With PBEsol, we obtain for the W-Cu-Pd compound W2CuPd3 (Pmm2, No. 25) a V/N of 14.2 Å³/atom. With N12, we obtain for Na2CaMgAs2 (sodium calcium magnesium arsenide) (P-4m2, No. 115) an incompressibility of 30 GPa.